[DFT-r2SCAN] Ba2IrNiO6 [Fm-3m], +3% biaxial strain in the (001) plane, other dimensions held (remark: doubtful: two programs disagree under PBEsol): net moment = 0.50 μB/atom
[SevenNet-l3i5 (machine-learned potential)] SrRh2Zn [R-3m]: bulk modulus = 65 GPa
[DFT-r2SCAN] ZnCdSSe [Pmm2]: volume = 24.0 Å³/atom
[DFT-HSE06] Ba3MgTa2O9 [P-3m1]: calculated band gap = 4.93 eV